Calculated properties

Compound; Functional; Distance to the nearest Cl atom (at the easiest hop's saddle) [Å]; Height above the clean surface's outermost atom (at the easiest hop's saddle) [Å]; Bader charge (at the easiest hop's saddle) [e]; Magnitude of its Hirshfeld spin moment (at the easiest hop's saddle) [μB]
isolated Zn adatom on Cl-covered Si(111) (Cl bound 1:1 to the top-layer Si atoms); r2SCAN+rVV10; 3.50; 3.06; 0.03; 0.00